low-density non-crystalline InGaZnO4 (mass density 5.53 g/cm³), In atom (neighbours O at 2.08, 2.16, 2.17, 2.22, 2.27 and 2.30 Å; nearest metal Zn at 3.01 Å; 4.14 Å from the defect) at an O vacancy with one H 2.1 Å away (charge 0; as H on metal; the missing O was bonded to 2 In and 1 Zn; the metals nearest to the vacant site are In at 2.1 Å, In at 2.1 Å, Zn at 2.4 Å, Zn at 3.6 Å and Zn at 3.6 Å) by LAK on r2SCAN geometries (remark: not checked against measurements; a learned potential made the glass; the structure isn't a minimum in HSE06; it may ionize in a larger cell; the isotropic part lacks core polarization; this form is never the stable one in HSE06) -> isotropic hyperfine constant A_iso of ¹¹⁵In 134 MHz, principal hyperfine parameter A_ii of ¹¹⁵In (smallest in magnitude) 130 MHz, ¹¹⁵In HFCC (intermediate-magnitude principal component) 131 MHz, largest-magnitude principal value of the ¹¹⁵In hyperfine tensor 140 MHz